Calculated properties

tetragonal ZrHfSi2O8 (I-4m2) (uniaxially strained by +1% along [001]) was studied in PBE, where its energy relative to the unstrained cell equals 1.102 meV/atom and its uniaxial stress, positive in tension equals 3.348 GPa.